Simulation summary

With r²SCAN, we obtain for the KNa2P (100) surface (Pmmn) (9.8 Å thick) an electron affinity of 2.61 eV.

When bulk Ti2InN (Cr2AlC type, P63/mmc) is measured, the band gap is 0 eV (a metal, no gap). With HSE06, we obtain for the Ti2InN MAX phase (10-10) surface (5.3 Å thick) a computed band gap of 0.00 eV.

Calculations on Sb3AsN4O4 (P1) with r²SCAN yield a density of 4.154 g/cm³, a mean distance to the nearest neighbour of 1.857 Å, a lattice constant a of 5.373 Å, a lattice constant b of 5.397 Å, a lattice constant c of 7.755 Å and a mean distance from Sb to its 4 nearest neighbours of 1.939 Å.

Calculations on BaMg2Bi2 (I4/mmm) with r²SCAN yield a lattice constant a of 4.651 Å and a lattice constant c of 15.08 Å.

With r²SCAN, we obtain for Mg2Ga2Al3 (C2/m) a lattice constant a of 9.509 Å, a lattice constant b of 4.019 Å, a lattice constant c of 6.679 Å, a density of 3.511 g/cm³, a mean distance to the nearest neighbour of 2.625 Å and a β of the conventional cell of 94.74 °.

With r²SCAN, we obtain for Mo substituting for Cu in 3R β-CuCNS (R3m) (1 in 8) a substitution energy of 3.31 eV.

With GGA-PBEsol, we obtain for a (10-10) slab of potassium hexafluorouranate(IV) (K2UF6) (P-62m) (11.3 Å thick) a magnetic moment of 0.22 μB per atom.

Calculations on the InGeTe2 (11-20) surface (R-3m) (8.5 Å thick) with MS-PBEl yield a computed band gap of 0.00 eV.